Simulation summary

1. Hf2Pt2S6TeSe in P1, on the lattice of Ti2Pt2S6TeSe: HSE06+D3(BJ) computed band gap 0.67 eV
2. RhCo2Ni in Pmm2, +1.5% biaxial strain in (001), no Poisson relaxation: DFT (LDA) density of states within about 0.2 eV of the Fermi level 1.136 states/eV per atom, mean Fermi velocity 2.648 10⁵ m/s, spin polarisation near the Fermi level -32.94 %, largest spin moment on one atom 1.664 μB